Calculated properties

When randomly distributed Co vacancies in cubic CoSi (space group P213, cubic) (6.2 defects per 100 lattice sites, i.e. 12% of the Co sublattice) is calculated with LDA on PBEsol geometries, the density of states at the Fermi level is 0.27 states/(eV atom).